Simulation summary

FeSi-type RuGe
functional: SevenNet-l3i5 (machine-learned potential)
heat of formation: -0.29 eV/atom

fluorite cadmium fluoride (Fm$\bar{3}$m), at p = 4 GPa
functional: DFT-PBE
effective mass of electrons: 0.38 m_e
lab value: CdF2 (Fm-3m) at ambient pressure: electron mass = 0.4 m_e

TiSn$_{2}$GeO$_{8}$ (Cmm2)
functional: LDA+U
effective mass of electrons: 0.30 m_e

Pt (Fm-3m)
functional: PET-OMAD-S (machine-learned potential)
Hill shear modulus: 39.67 GPa
E$_{Hill}$: 113.3 GPa
elastic constant C$_{11}$: 296.9 GPa
elastic constant C$_{12}$: 246.9 GPa
elastic constant C$_{44}$: 54.09 GPa
Poisson's ratio (Hill): 0.428
lab value: shear modulus = 61 GPa (fcc), Young's modulus = 172 GPa (fcc), C11 = 347 GPa (cubic, single crystal, 298 K), C12 = 251 GPa (fcc), C44 = 76.5 GPa (fcc), Poisson's ratio = 0.39

Cd$_{6}$Te$_{5}$Se (P31m), +0.8% (0001) biaxial strain
functional: DFT-PBE
lattice parameter a: 8.075 Å
c lattice constant: 7.540 Å
mass per unit volume: 5.427 g/cm³
mean nearest-neighbour distance: 2.802 Å
minimum first-shell coordination distance d$_{min}$ of Se: 2.708 Å
longest center-to-vertex distance in the Se coordination polyhedron: 2.722 Å

Hg3PO4I (P213)
functional: SevenNet-0+D3(BJ) (machine-learned potential)
lowest optical-branch frequency at the BZ center (negative for an imaginary mode): 16.90 cm⁻¹

Pt-Ag-Cu compound PtAgCu$_{2}$ (P2)
functional: MACE-MPA-0 (machine-learned potential)
bulk elastic modulus: 143 GPa

nickel(II) sulfide (NiS) (Fm$\bar{3}$m), +1% (001) biaxial strain
functional: DFT-PBEsol
mass per unit volume: 5.887 g/cm³
mean nearest-neighbour distance: 2.315 Å
minimum first-shell coordination distance d$_{min}$ of Ni: 2.315 Å
longest center-to-vertex distance in the Ni coordination polyhedron: 2.351 Å
out-of-plane strain ε$_{⊥}$ for the (001) orientation: -0.550 %
lab value: unstrained NiS (rhombohedral, R3m): density = 5.374 g/cm³ (calculated from X-ray cell)